DFT results

Crystal & Space group & System & Theory & Remark & Result \\
\hline
Ba3AlN3 & P63/m & neutral Ba vacancy, 42-atom cell & HSE & doubtful & theoretical largest eigenvalue gap in the neighborhood of the Fermi level 0.705 eV; net spin magnetization integrated over the cell 2 μ_B \\
CoPt & P4/nmm, no. 129 & (101) surface, film thickness 10.0 Å & HSE & doubtful: it includes the strain energy of another functional's geometry & E_surf 1.4 J/m² \\
titanium orthosilicate & Cmmm, no. 65 & (010) surface, film thickness 9.4 Å & r²SCAN & - & ionization energy 7.6 eV \\
hexagonal perovskite barium nickelate & - & Pd_Ni defect, on 1 of 6 sublattice sites & HSE & doubtful: it includes the strain energy of another functional's geometry & substitution energy 1.5 eV \\
Cs2F5OSb & I4mm, no. 107 & - & r²SCAN & - & enthalpy of formation -2.7 eV atom⁻¹ \\
CsKNa10As4 & C2/m & - & r²SCAN & - & average volume per atom 32 Å³/atom \\
AgNCO & P21/m & neutral O vacancy, 32-atom cell & DD-r2SCANH & - & theoretical largest eigenvalue gap in the neighborhood of the Fermi level 4.398 eV; theoretical highest occupied to lowest unoccupied eigenvalue gap 4.398 eV \\
Ge5Si4Sn3 & Cm, no. 8 & Al_Ge defect (site 5 of 5), on 1 of 15 sublattice sites & AM05 & doubtful: it includes the strain energy of another functional's geometry & substitution energy 0.3 eV \\
AuInSb & P3m1 & neutral Au vacancy, 27-atom cell, from the pure elements & HSE & doubtful: it includes the strain energy of another functional's geometry & formation energy E_f 0.3 eV \\
ordered Ga0.6Al0.4P & Imm2, no. 44 & (100) surface, film thickness 5.8 Å & GGA-PBEsol & - & ionization energy 5.5 eV \\
ordered Rb2Se0.5Te0.5 & R-3m, no. 166 & (11-20) surface, film thickness 8.7 Å & HSE & - & E_surf 0.2 J/m² \\
Au4Ni & I4/m, no. 87 & - & GGA-PBEsol & - & average volume per atom 16 Å³/atom \\
As4Ga2MgSi & I-42m, no. 121 & - & HSE & - & theoretical VBM–CBM gap 1.6 eV \\
Pd3PtW2 & Pmm2, no. 25 & - & PET-MAD-S 1.6 (machine-learned potential) & without LO-TO splitting & top zone-centre optical mode 222 cm^-1 \\
Ge4MoV & Cmme, no. 67 & - & PET-OMat-S (machine-learned potential) & - & average volume per atom 15 Å³/atom \\
ordered W0.5Mo0.5SSe & P2/m, no. 10 & isolated sheet, 3 monolayers & HISS+SOC & doubtful & ionization energy 6.0 eV \\